## bilayer of BiTeCl (Cl-Bi-Te from the bottom) on BiTeCl (Te-Bi-Cl from the bottom) in AbC BcA stacking, registry given bottom first, anions in caps
rev-vdW-DF2 results
remark: not checked against measurements
interlayer shear mode frequency in the rigid-layer approximation: 15.1 1/cm
LB mode frequency (rigid-layer approximation): 23.3 1/cm